First-principles data

Q: What does r2SCAN+rVV10 give for ordered Hg0.75Zn0.25Se(1 0 2) surface (space group I-42m)?
A: The surface energy σ is 0.36 J/m2.

Task: estimate the DFT-r2SCAN result for the (001) surface of BaZr4N6 (space group P2/m) (remark: may be polar).
Answer: surface energy σ 1.79 J/m2

Q: What does DFT-r2SCAN give for ZnC2O4(1 0 0) surface (space group P21/c)?
A: The surface energy σ is 0.24 J/m2.

Q: What does r2SCAN+rVV10 give for the (0001) surface of LaTa3W3MoS14 (space group P-6)?
A: The surface energy σ is 0.55 J/m2.

Task: estimate the DFT-r2SCAN result for Ba3La4O9(01-12) surface (space group R3) (remark: perhaps lowered by a distortion).
Answer: surface energy σ 0.72 J/m2

Q: What does r2SCAN+rVV10 give for Zn4As2Se(1 1 0) surface (space group I-42d) (remark: may be polar)?
A: The surface energy σ is 0.73 J/m2.

Task: estimate the r2SCAN+D4 result for the (0001) surface of V6WSe11S3 (space group R3).
Answer: surface energy σ 0.16 J/m2

Task: estimate the DFT-r2SCAN result for Ca3AlAs3(1 0 0) surface (space group Pnma).
Answer: surface energy σ 0.54 J/m2

Task: estimate the r2SCAN+rVV10 result for the (20-1) surface of LiInHfZrS6 (space group C2/c).
Answer: surface energy σ 0.65 J/m2

Q: What does DFT-r2SCAN give for the (331) surface of Rb2LiLaH6 (space group Fm-3m)?
A: The surface energy σ is 0.25 J/m2.

Q: What does DFT-PBEsol give for a (3 1 0)-oriented surface of cubic sodium tungsten bronze (NaWO3)?
A: The surface energy σ is 1.24 J/m2.

Task: estimate the DFT-r2SCAN result for CaPb3Ru4O14(0001) surface (space group R-3m).
Answer: surface energy σ 1.06 J/m2

Task: estimate the DFT-r2SCAN result for wadeite-type K2HfSi3O9(10-10) surface.
Answer: surface energy σ 0.86 J/m2

Task: estimate the r2SCAN+rVV10 result for MgSnP2(2 1 1) surface (space group I-42d).
Answer: surface energy σ 0.99 J/m2

Q: What does DFT-r2SCAN give for RbLuO2(10-14) surface (space group R-3m)?
A: The surface energy σ is 0.59 J/m2.

Q: What does DFT-r2SCAN give for the (10-10) surface of Zn4Ta2O9 (space group P-3c1)?
A: The surface energy σ is 0.95 J/m2.